r2SCAN meta-GGA predicts that interstitial He in KPt8Si8 (P422) has an E<sub>b</sub> of one added He atom of -0.17 eV, a change in cell volume induced by one extra helium atom of 1.1 Å³ and a change in total magnetization of the cell upon insertion of one He atom of 0.00 μB. r2SCAN meta-GGA gives helium at an interstitial site (He<sub>i</sub>) in monoclinic HfV<sub>2</sub>O<sub>7</sub> (C2) (remark: in a cell of 20 atoms) an E<sub>b</sub> of one added He atom of -0.21 eV and a change in cell volume induced by one extra helium atom of 3.3 Å³. r2SCAN meta-GGA gives helium at an interstitial site (He<sub>i</sub>) in orthorhombic SrLaN<sub>3</sub> (Cmcm) an E<sub>b</sub> of one added He atom of -0.85 eV, a change in cell volume induced by one extra helium atom of 20.2 Å³ and a change in total magnetization of the cell upon insertion of one He atom of 0.00 μB. r2SCAN meta-GGA predicts that helium at an interstitial site (He<sub>i</sub>) in trigonal Ba<sub>2</sub>Zr<sub>7</sub>O<sub>16</sub> (P-31c) (remark: in a cell of 50 atoms) has an E<sub>b</sub> of one added He atom of -0.84 eV and a change in cell volume induced by one extra helium atom of 2.2 Å³.